Q: What does r²SCAN+rVV10 give for C20H28N6O6 in No. 2?
A: The effective mass of electrons is 2.40 m_0.

Task: estimate the r²SCAN+U result for AlMoO(PO4)2 in No. 130.
Answer: effective mass of electrons 6.20 m_0

Q: What does DFT-r2SCAN give for Pm6ZnSi2S14 in No. 143?
A: The effective mass of electrons is 0.84 m_0.

Task: estimate the r²SCAN+rVV10 result for C6H8MnN2O4S in Cmcm.
Answer: effective mass of electrons 4.30 m_0